FeNiB2 (Pmn21)
functional: DFT (PBEsol)
atomic volume: 8 Å^3/atom

AgAu7Zn8 (Pm-3m)
functional: MACE-MPA-0 (machine-learned potential)
atomic volume: 16 Å^3/atom